Calculated properties

Ca2Ni3O8(110) surface (space group C2/m), spin-unpolarized by r2SCAN+U → specific surface energy 1.4 J m⁻²
Mn3Si2V3(12-32) surface (space group R32) by DFT (r2SCAN) → specific surface energy 2.1 J m⁻²
HfN4Ta3(100) surface (space group Pm-3m) by DFT (r2SCAN) → specific surface energy 1.3 J m⁻²
Heusler Cu2InTi(111) surface by DFT (r2SCAN) → specific surface energy 1.6 J m⁻²
A15 Nb3Al (space group Pm-3n), (310) surface by DFT (r2SCAN) → specific surface energy 2.2 J m⁻²
ordered Ta0.25Nb0.75C(201) surface (space group Cmmm) by DFT (r2SCAN) → specific surface energy 1.6 J m⁻²
MgZr2(10-14) surface (space group R-3m) by r2SCAN+rVV10 → specific surface energy 1.6 J m⁻²
AlMo3Nb3Sn(02-21) surface (space group R3) by r2SCAN+rVV10 → specific surface energy 2.8 J m⁻²